Simulation summary

crystal & space group & case & method & remark & enthalpy of formation [eV per atom] & lab value \\
\hline
CdPoI & C2/m, #12 & - & r²SCAN+rVV10 & - & -0.43 & - \\
orthorhombic SrSnO$_3$ & Pnma, #62 & - & DFT (r2SCAN) & - & -2.48 & - \\
BaTi$_{0.095}$Sn$_{0.905}$O$_3$ & Pm$\bar{3}$m, #221 & statistically disordered mixed crystal & DFT (r2SCAN) & - & -2.55 & - \\
Hf2.5Sc2.5Ge4 & Pnma & random alloy & DFT (r2SCAN) & - & -0.83 & - \\
NiW$_{0.625}$Mo$_{0.375}$O$_4$ & P2/c, #13 & statistically disordered mixed crystal & r²SCAN+U & - & -1.87 & - \\
NiAs-type MgTe & P6$_3$/mmc, #194 & - & r²SCAN+rVV10 & - & -1.01 & MgTe (phase not stated): formation enthalpy = -209.3 kJ/mol (298.15 K) \\
CdZnTe (25.7% Cd) & F$\bar{4}$3m, #216 & statistically disordered mixed crystal & r²SCAN+rVV10 & - & -0.52 & - \\
infinite-layer CaCuO$_2$ & - & - & DFT (r2SCAN) & - & -2.00 & - \\
LaPrMgPb & F$\bar{4}$3m, #216 & - & DFT (r2SCAN) & - & -0.44 & - \\
Ca$_4$Te$_3$ & R$\bar{3}$m, #166 & - & r²SCAN+rVV10 & - & -1.58 & - \\
Zr$_{0.625}$Ce$_{0.375}$O$_2$ & P4$_2$/nmc, #137 & statistically disordered mixed crystal & DFT (r2SCAN) & - & -3.68 & - \\
Nb$_{0.5}$V$_{0.5}$As$_2$ & C2/m, #12 & statistically disordered mixed crystal & DFT (r2SCAN) & - & -0.50 & - \\
NbO$_2$Cl & Pnma, #62 & - & r²SCAN+rVV10 & - & -2.52 & - \\
Na$_{14}$Mg$_2$Te$_9$ & P$\bar{3}$, #147 & - & r²SCAN+rVV10 & - & -1.09 & - \\
Ti$_{0.9}$Zr$_{0.1}$S$_3$ & P2$_1$/m, #11 & statistically disordered mixed crystal & r²SCAN+rVV10 & - & -1.19 & - \\
Hf$_2$Si$_{0.25}$Ga$_{0.75}$ & I4/mcm, #140 & statistically disordered mixed crystal & DFT (r2SCAN) & - & -0.55 & - \\
Y$_{1.5}$Sc$_{4.5}$WO$_{12}$ & R$\bar{3}$, #148 & statistically disordered mixed crystal & DFT (r2SCAN) & - & -3.56 & - \\
MnPd$_{0.75}$Ni$_{0.25}$ & P4/mmm, #123 & statistically disordered mixed crystal & DFT (r2SCAN) & - & -0.45 & - \\
BaSrZn3 & Cmcm & - & r²SCAN+rVV10 & - & -0.19 & - \\
Ga0.111In0.889Sb & F-43m & random alloy & r²SCAN+rVV10 & - & -0.20 & - \\
Au$_{0.75}$Fe$_{0.25}$ & Im$\bar{3}$m, #229 & statistically disordered mixed crystal & DFT (r2SCAN) & The cell didn't keep the structure that is given, since it was strained by 20%, so its values are those of a distorted form & 0.06 & - \\
CdGe(As$_{0.625}$P$_{0.375}$)$_2$ & I$\bar{4}$2d, #122 & statistically disordered mixed crystal & r²SCAN+rVV10 & - & -0.14 & - \\
Ag$_2$SnSe$_3$ & Imm2, #44 & - & r²SCAN+rVV10 & - & -0.25 & - \\
TaNb4C5 & Immm & - & DFT (r2SCAN) & - & -0.65 & - \\
NiPtBi4 & P2/m & - & r²SCAN+rVV10 & - & -0.09 & - \\
Lu$_2$Ru$_{1.75}$Ti$_{0.25}$O$_7$ & Fd$\bar{3}$m, #227 & statistically disordered mixed crystal & DFT (r2SCAN) & - & -2.56 & - \\
Co2SeS3 & P-3m1 & - & r²SCAN+rVV10 & - & -0.35 & - \\
In$_6$S$_7$ & P2$_1$/m, #11 & - & DFT (r2SCAN) & - & -0.71 & - \\
lacunar spinel AlV$_4$S$_8$ & F$\bar{4}$3m, #216 & - & DFT (r2SCAN) & - & -1.21 & - \\
(Ag$_{0.375}$Cu$_{0.625}$)$_2$CdGeS$_4$ & Pmn2$_1$, #31 & statistically disordered mixed crystal & DFT (r2SCAN) & - & -0.48 & - \\
Sc0.5Zr0.5Ir3B4 & P63/m & random alloy & DFT (r2SCAN) & - & -0.60 & - \\
Cu2InAlS4 & I-42m & - & DFT (r2SCAN) & - & -0.80 & - \\